Simulation summary

r²SCAN predicts that Be on Ga's site next to a vacancy of As in CuAu-I ordered InGaAs2 (P-4m2) (In and Ga in alternate (001) planes (the real alloy is mostly random), charge 0) (remark: such values missed their lab check, which had only other elements; one k-point can split like atoms by about 0.3 eV) has an initial-state In 3d core-level binding-energy shift relative to the perfect crystal, averaged over 2 atoms 3.1 Å from the defect center of 0.32 eV, a Ga 2p EB(defective) − EB(pristine) in the initial-state picture for an atom 3.9 Å from the defect centre of 0.51 eV, an initial-state Ga 2p core-level binding-energy shift relative to the perfect crystal, averaged over 2 atoms 4.2 Å from the defect center of 0.00 eV, an initial-state In 3d core-level binding-energy shift relative to the perfect crystal, averaged over 2 atoms 4.9 Å from the defect center of -0.02 eV and a Ga 2p EB(defective) − EB(pristine) in the initial-state picture for an atom 5.0 Å from the defect centre of -0.11 eV.